{"formula": "monoclinic V5Pd7(100)", "sg": "#12", "case": "12.2-Å-thick slab", "xc": "TM", "work function φ [eV]": 4.49}
{"formula": "Fe7Ni2", "case": "(0001) surface slab, thickness ≈ 7 Å, indexed as {111} in the underlying cubic cell", "xc": "PBEsol+DMFT", "maximum long-time d-shell magnetic moment in the paramagnetic phase [μ_B]": 2.611, "max. d-shell μ_inst [μ_B]": 2.804}
{"formula": "orthorhombic GaB4As5(100)", "sg": "#44", "case": "6.9-Å-thick slab", "xc": "DFT (PBEsol)", "EA [eV]": 4.69}
{"formula": "VNbO4", "sg": "P2/c", "case": "N substituting for O (next to 2 Nb and 1 V), 1 in 16", "xc": "r2SCAN+rVV10", "remark": "doubtful: it includes the strain energy of another functional's geometry", "ΔE_sub [eV]": 3.38}
{"formula": "SrBiVO5", "sg": "P-1", "case": "neutral V vacancy, 32-atom cell", "xc": "vdW-DF2", "net spin magnetic moment per cell [μ_B]": 1.002, "largest on-site spin moment [μ_B]": 0.334}
{"formula": "monoclinic YSc3Al2N6", "sg": "#10", "case": "neutral Al monovacancy (VAl), 24-atom cell, chemical potentials of the pure elements", "xc": "rSCAN", "remark": "doubtful: it includes the strain energy of another functional's geometry", "defect formation enthalpy ΔH_f [eV]": 6.60}
{"formula": "tetragonal Pd2MnTe4", "sg": "#141", "case": "Se replacing Te (SeTe), 1 in every 16 substituted", "xc": "BEEF-vdW", "remark": "doubtful: it includes the strain energy of another functional's geometry", "ΔE_sub [eV]": -0.10}
{"formula": "tetragonal MgPd5Al4(110)", "sg": "#123", "case": "4.3-Å-thick slab", "xc": "rev-vdW-DF2", "remark": "doubtful", "mean density of states in a window of roughly ±0.2 eV centred on E_F [states/eV per atom]": 0.449}